Simulation summary

vdW-DF2 predicts that DMAI/Cu(100) (clean surface) (0.99 intact molecules per nm²) (remark: the same calculation in r2SCAN+rVV10 missed its lab check; counts from the monomer, though the vapour can be largely dimers) has an energy of adsorption, negative when adsorption is favorable of -0.80 eV.

ωB97M-V/SMD//B3LYP-D4 with 12 explicit outer waters plus a DLPNO-CCSD(T) correction found without them gives the half-reaction [Sn(HPO4)(OH)3(H2O)2]⁻(aq) + 2 H⁺(aq) + 2 e⁻ → [Sn(HPO4)(OH)(H2O)]⁻(aq) + 3 H2O (ligand, in any protonation state: phosphate) (remark: the method's mean absolute error on like measurements is 0.08 V) an E°_red (vs. SHE) of 0.04 V.